DFT results

GaMo₄GeC₂ (P6̄m2, No. 187); r2SCAN; L* value: 78; a* coordinate in CIELAB color space: 7; colour coordinate b*: 6; C*_ab: 9
PdIr₂ScB (P4/mmm, No. 123); r2SCAN; position of the reflectivity dip: 450 nm; reflectance at the local minimum of the reflection spectrum: 47 %
PbNaRb₂F₆ (I4/m, No. 87); r²SCAN shifted to the HSE06 gap; long-wavelength index of refraction: 1.67; optical permittivity ε_opt: 2.79; refractive index at 589 nm: 1.41; static electronic birefringence: 0.087; birefringence at 589 nm: 0.148; absorption threshold for vertical transitions at α = 1 μm⁻¹: 1.54 eV
Sr2Ag2US6 (C2/m); r²SCAN+rVV10; hole mass 7° off the c-axis: 0.40 m0; hole effective mass along [010]: 1.5 m0; hole effective mass at 7° from the normal to the bc plane: 2.1 m0
HfMnFeAl (F-43m); r2SCAN; net magnetization: 1.0 Bohr magnetons per atom
Ir₂NpSi₂ (P4/nmm, No. 129); r2SCAN; absolute value of the spin moment μ_S at the Np site (SOC included): 3.38 μ_B
Bi₂InPd₇Sb₂ (C2/m, No. 12); r2SCAN; mean Bader effective charge Q_B of Pd: -0.36 e; mean Bader effective charge Q_B of In: 0.81 e; mean Bader effective charge Q_B of Bi: 0.42 e; mean Bader effective charge Q_B of Sb: 0.44 e
Pd5InS (P4/mmm); r2SCAN; ε_1 at 633 nm: -6.3; dielectric loss factor ε″ at 633 nm wavelength: 20